At the r2SCAN+rVV10 level, CoTa3Te (space group P4/nmm) shows an enthalpy of formation of -0.07 eV/atom.
At the r2SCAN+rVV10 level, CaFeSi (space group P4/nmm) shows a volume of 19.0 Å³ per atom.
According to r2SCAN+rVV10, VCl3 (space group Fddd) has an enthalpy of formation of -1.69 eV/atom. When VCl3 (R-3) is measured, the formation enthalpy is -580.7 kJ/mol, or -1.505 eV/atom (298 K).
According to r2SCAN+rVV10, PbSe4SnTl2 (space group C2) has a calculated minimum direct band gap of 0.89 eV.
At the optB86b-vdW level, I2TeTh2 (space group R-3m) shows a calculated band gap Eg of an isolated single layer of 0.00 eV.
According to r2SCAN+rVV10, Ba3Bi4F6Te6 (space group R-3m) has an enthalpy of formation of -2.10 eV/atom.
According to r2SCAN+U, As2FeNaO7 (space group P21) has a calculated bandgap energy of 3.04 eV.
According to r2SCAN, Mn3Ga (space group Pm-3m) has a calculated bandgap energy of 0.00 eV. Measurements on Mn3Ga (tetragonal DO22, I4/mmm) find a band gap of 0 eV (a metal, no gap).
According to r2SCAN, Cl2LiSc (space group P63/mmc) has a ρ of 2.92 g/cc, an energy relative to competing phases of 197 meV per atom and an E_coh of 3.73 eV/atom.
According to PBE, Cs2HfTe3 (space group C2/c) (NM calculation) has an enthalpy of formation of -1.04 eV/atom.
According to r2SCAN, LuMn6Sn6 (space group P6/mmm) has a ρ of 8.17 g/cc, an energy relative to competing phases of 0 meV per atom, an E_coh of 3.49 eV/atom and a density of states at the Fermi level of 0.51 per eV per atom.
According to r2SCAN, MnN2Na (space group I-42d) has a ρ of 3.45 g/cc, an energy relative to competing phases of 99 meV per atom, an E_coh of 3.77 eV/atom and a density of states at the Fermi level of 0.27 per eV per atom.